First-principles data

Within r2SCAN ΔSCF on r2SCAN+rVV10 geometries, a surface Hf atom (bonded to 4 O, and to 2 O of the adsorbate; 0.8 Å below the adsorbate-free surface's top heavy atom) beside intact adsorbed CoCp(CO)2 on bare monoclinic HfO2(001) (coverage 0.95 per nm²) (remark: its lab check passed, but had no case like this; the surface is metastable, as it has a lower form; a bond of the surface opens; less sure for a transition metal in a compound) is found to have a Hf 4f7/2 XPS shift due to initial-state effects, measured from the substrate's own peak of -0.22 eV.